At the MS2 level, a substitutional Pb impurity at the Cd site in cadmium germanium diphosphide chalcopyrite (substitution level 1/10) shows a theoretical widest band gap in the vicinity of the Fermi level of 0.548 eV and a theoretical gap between the highest occupied and lowest unoccupied levels of 0.548 eV. Measurements on undoped CdGeP2 (I-42d) find a band gap of 1.8 eV. According to r2SCAN+SOC, Y3ScSi6Ge6 (Cm, No. 8) has a mean density of states in a window of roughly ±0.4 eV centred on EF of 0.328 states/eV per atom.